{"formula": "1T-PtS2", "sg": "P-3m1", "xc": "rev-vdW-DF2", "magnetic moment per atom [μB per atom]": 0.00}
{"formula": "NaAl2Ge2", "sg": "P63/mmc", "xc": "DFT-r2SCAN", "magnetic moment per atom [μB per atom]": 0.00}
{"formula": "DySiO", "sg": "No. 166", "xc": "r2SCAN+rVV10", "remark": "4f moments left out", "magnetic moment per atom [μB per atom]": 0.00}
{"formula": "Sc2GeS", "sg": "I41/amd", "xc": "DFT-HSE06", "magnetic moment per atom [μB per atom]": 0.00}
{"formula": "Sc5SbSe4", "sg": "Immm", "xc": "r2SCAN+rVV10", "magnetic moment per atom [μB per atom]": 0.00}
{"formula": "BiMoO4", "sg": "No. 52", "xc": "vdW-DF3-opt2", "remark": "the magnetic order is undecided", "magnetic moment per atom [μB per atom]": 0.00}
{"formula": "MgAg2Sn", "sg": "No. 225", "xc": "DFT-r2SCAN", "magnetic moment per atom [μB per atom]": 0.00}
{"formula": "VB2O4", "sg": "No. 15", "xc": "r2SCAN+U+rVV10", "magnetic moment per atom [μB per atom]": 0.00}
{"formula": "NiIr3Si2", "sg": "No. 11", "xc": "DFT-r2SCAN", "magnetic moment per atom [μB per atom]": 0.00}
{"formula": "Ti3Os2Zn", "sg": "P4/mmm", "xc": "DFT-r2SCAN", "magnetic moment per atom [μB per atom]": 0.00}
{"formula": "Ag2HfF7", "sg": "No. 63", "xc": "DFT-r2SCAN", "magnetic moment per atom [μB per atom]": 0.00}
{"formula": "Rb2AgLuF6", "sg": "No. 87", "xc": "DFT-HSE06", "magnetic moment per atom [μB per atom]": 0.00}
{"formula": "La5O2NS4", "sg": "No. 12", "xc": "HSE06+D3", "magnetic moment per atom [μB per atom]": 0.00}
{"formula": "Ba2LaPt", "sg": "No. 129", "xc": "vdW-DF3-opt2", "magnetic moment per atom [μB per atom]": 0.00}
{"formula": "Ba6In2O", "sg": "No. 14", "xc": "DFT-r2SCAN", "remark": "the magnetic order is undecided", "magnetic moment per atom [μB per atom]": 0.10}
{"formula": "MnP-type MoAs", "xc": "DFT-r2SCAN", "magnetic moment per atom [μB per atom]": 0.00}
{"formula": "Y5Pt3", "sg": "No. 193", "xc": "DFT-r2SCAN", "magnetic moment per atom [μB per atom]": 0.00}
{"formula": "wurtz-stannite Ag2HgGeS4", "xc": "r2SCAN+rVV10", "magnetic moment per atom [μB per atom]": 0.00}
{"formula": "YPo3", "sg": "Cmcm", "xc": "rev-vdW-DF2", "magnetic moment per atom [μB per atom]": 0.00}
{"formula": "BaAu4Cd4", "sg": "P42/nmc", "xc": "r2SCAN+rVV10", "magnetic moment per atom [μB per atom]": 0.00}
{"formula": "CuAl2AsSe2", "sg": "I-4m2", "xc": "r2SCAN+rVV10", "magnetic moment per atom [μB per atom]": 0.00}
{"formula": "Sn2Te3", "sg": "No. 62", "xc": "HSE06+D3", "magnetic moment per atom [μB per atom]": 0.00}
{"formula": "SmBS3", "sg": "Pna21", "xc": "DFT-r2SCAN", "remark": "4f moments left out", "magnetic moment per atom [μB per atom]": 0.00}
{"formula": "La4MgMo2O12", "sg": "No. 12", "xc": "DFT-r2SCAN", "magnetic moment per atom [μB per atom]": 0.00}
{"formula": "RbCuTe3", "sg": "C2/c", "xc": "DFT-HSE06", "magnetic moment per atom [μB per atom]": 0.00}
{"formula": "Ru2HfGe", "sg": "No. 225", "xc": "DFT-r2SCAN", "magnetic moment per atom [μB per atom]": 0.00}
{"formula": "BiScO4", "sg": "No. 13", "xc": "HSEsol", "magnetic moment per atom [μB per atom]": 0.00}
{"formula": "CsIr2P2", "sg": "No. 139", "xc": "DFT-r2SCAN", "magnetic moment per atom [μB per atom]": 0.00}
{"formula": "CaAu6Si2", "sg": "R-3m", "xc": "DFT-r2SCAN", "magnetic moment per atom [μB per atom]": 0.00}
{"formula": "LiSr2ReN4", "sg": "No. 11", "xc": "r2SCAN+rVV10", "magnetic moment per atom [μB per atom]": 0.00}
{"formula": "NiSbO4", "sg": "Cmmm", "xc": "DFT-r2SCAN", "magnetic moment per atom [μB per atom]": 0.17}
{"formula": "La2Ni4ZnGe3", "sg": "No. 99", "xc": "DFT-r2SCAN", "remark": "the magnetic order is undecided", "magnetic moment per atom [μB per atom]": 0.10}